DFT results

[r2SCAN+rVV10 + harmonic transition-state theory on rescaled r2SCAN geometries and vibrations] Nb (niobium) in Im-3m, No. 229, Oᵢ migration, under 1 bar each of H2O and H2, as if the solution stayed dilute and no compound formed (remark: the same calculation in r2SCAN missed its lab check on diffusivities; beyond the dilute limit, so only a formal value): log10 of the permeability in atoms/(m s) (100 °C) = 33.6, log10 of the permeability in atoms/(m s) (400 °C) = 27.7, log10 of the permeability in atoms/(m s) (800 °C) = 25.1